trigonal Cl6 Ni2 Pb1 in P-31m / MACE-MPA-0 (machine-learned potential) / lowest zone-center optical phonon frequency (negative if imaginary) 55.74 cm^-1
In4BP4Sb in Imm2 / MACE-MPA-0 (machine-learned potential) / lowest zone-center optical phonon frequency (negative if imaginary) -50.95 cm^-1